Calculated properties

Calculations on the (010) face of Ca₂ZnNAs (#11) (film thickness 5.7 Å) with N12 (remark: doubtful: it includes the strain energy of another functional's geometry) yield a specific surface energy of 0.97 J m⁻².

Calculations on the (001) face of Cu₄MnSe₄ (#121) (film thickness 22.2 Å) with optPBE-vdW (remark: doubtful: it includes the strain energy of another functional's geometry) yield a specific surface energy of 0.61 J m⁻².

With DFT (PBEsol), we obtain for the (110) face of ZrCd (#129) (film thickness 8.7 Å) a specific surface energy of 1.46 J m⁻².

Calculations on the (0001) surface of Rh2Cu2Zn3 (R-3m) (6.0 Å film) with DFT (PBEsol) yield a specific surface energy of 1.67 J m⁻².

Calculations on the (100) face of Zn₃SSeTe (#44) (film thickness 8.1 Å) with DFT-LDA (remark: doubtful: it includes the strain energy of another functional's geometry) yield a specific surface energy of 0.54 J m⁻².

Calculations on the (010) face of Pd₄CuIn (#12) (film thickness 7.6 Å) with r2SCAN meta-GGA yield a specific surface energy of 1.59 J m⁻².

Calculations on the (110) surface of Mg4Sc5Al (P4/mmm) (5.0 Å film) with r2SCAN meta-GGA yield a specific surface energy of 1.17 J m⁻².

Calculations on the (110) face of ZrPtZnIn (#216) (film thickness 6.9 Å) with DFT (PBEsol) yield a specific surface energy of 1.24 J m⁻².

With HISS, we obtain for the (010) face of Cd₃ZnS₃Se (#8) (film thickness 8.1 Å) (remark: doubtful: it includes the strain energy of another functional's geometry) a specific surface energy of 0.35 J m⁻².

With MACE-MPA-0 (machine-learned potential), we obtain for the (001) face of BaMgAg (#62) (film thickness 13.5 Å) a specific surface energy of 0.41 J m⁻².

Calculations on the (101) surface of CaBi2F8 (I4/mmm) (10.0 Å film) with r²SCAN+SOC (remark: doubtful: it includes the strain energy of another functional's geometry) yield a specific surface energy of 0.26 J m⁻².

With r²SCAN+SOC, we obtain for the (100) surface of LaPt2Zn2 (I4/mmm) (6.0 Å film) (remark: doubtful: it includes the strain energy of another functional's geometry) a specific surface energy of 1.29 J m⁻².

With r2SCAN meta-GGA, we obtain for the (11-20) surface of ZrNiGe (P63mc) (8.1 Å film) a specific surface energy of 2.22 J m⁻².

Calculations on the (010) face of Ti₅CrN₆ (#12) (film thickness 8.9 Å) with PET-OMat-S (machine-learned potential) (remark: not the ground state) yield a specific surface energy of 2.49 J m⁻².

With HSE03, we obtain for the (110) surface of Mg4AgIn5 (P4/mmm) (6.8 Å film) (remark: doubtful: it includes the strain energy of another functional's geometry) a specific surface energy of 0.61 J m⁻².

Calculations on the (110) face of WMn₂Ga (#225) (film thickness 6.2 Å) with DFT (PBEsol) yield a specific surface energy of 2.62 J m⁻².